DFT results

HSE06 on r2SCAN geometries run on amorphous oxide of In and Zn in the atomic ratio 1:5, Zn atom (bonded to 4 O; 1.91 Å from the defect) at an O vacancy holding one H (charge +1; as H on metal; the missing O was bonded to 4 Zn; nearest metals Zn at 1.9 Å, Zn at 2.0 Å, Zn at 2.0 Å, Zn at 2.8 Å and Zn at 3.1 Å) (remark: such values missed their lab check; a learned potential made the glass; the sign means little, as η is near 1) finished: quadrupole coupling C_Q of ⁶⁷Zn = 15.6 MHz
r2SCAN run on amorphous phase of InGaZnO₄ (270 K/ps quench), Zn atom (bonded to 5 O; to 4 O without the defect; 2.72 Å from the defect) at an O vacancy holding two H (charge +2; as one H on metal and a hydroxyl; the missing O was bonded to 2 In, 1 Ga and 1 Zn; nearest metals Ga at 1.7 Å, Zn at 2.2 Å, In at 2.3 Å, In at 2.3 Å and In at 3.7 Å) (remark: such values missed their lab check; a learned potential made the glass) finished: quadrupole coupling C_Q of ⁶⁷Zn = 23.8 MHz, field-gradient asymmetry η = 0.74
HSE06 on r2SCAN geometries run on amorphous multicomponent oxide with In, Ga and Zn cations in a mole ratio of 2:1:1, Zn atom (bonded to 5 O; to 4 O without the defect; 3.60 Å from the defect) at an O vacancy holding one H (charge -1; as H on metal; the missing O was bonded to 3 In and 1 Zn; nearest metals In at 2.0 Å, In at 2.1 Å, Zn at 2.3 Å, In at 2.5 Å and Zn at 3.3 Å) (remark: such values missed their lab check; a learned potential made the glass; it may ionize in a larger cell; metals trap two of the electrons, and in HSE06 such forms are almost never as stable as charge +1; includes a lasting rearrangement of the glass) finished: quadrupole coupling C_Q of ⁶⁷Zn = 21.2 MHz
r2SCAN run on amorphous multicomponent oxide with In, Ga and Zn cations in a mole ratio of 5:1:6, Zn atom (bonded to 4 O; 2.40 Å from the defect) at interstitial H (charge -1; as a hydroxyl; nearest metals Zn at 2.4 Å, In at 2.6 Å, In at 2.8 Å, In at 2.9 Å and In at 3.1 Å) (remark: such values missed their lab check; a learned potential made the glass; metals trap two of the electrons, and in HSE06 such forms are almost never as stable as charge +1; includes a lasting rearrangement of the glass) finished: quadrupole coupling C_Q of ⁶⁷Zn = -19.1 MHz, field-gradient asymmetry η = 0.18